Computed values

We ran r2SCAN+rVV10 on AuBa<sub>4</sub>Te<sub>3</sub> (space group Pmmm, No. 47) and found that its bare plasma frequency ω<sub>pl</sub> is 1.68 eV, its RMS Fermi velocity is 3.23 ×10⁵ m/s, its λ × ρ<sub>0</sub> is 60.1 ×10⁻¹⁶ Ω m², its ω<sub>p</sub>,min is 1.56 eV, its largest principal value of ω<sub>p</sub> is 1.75 eV and its ρ<sub>0λ</sub> along the best axis is 52.9 ×10⁻¹⁶ Ω m².
When Mo3B (space group Cmcm) is calculated with r2SCAN meta-GGA, the shear elastic modulus is 118 GPa, the Young's modulus is 312 GPa, the Poisson's ratio σ is 0.32, the crystal density is 9.43 g/cc, the B is 286 GPa and the universal anisotropy index A^U is 0.27.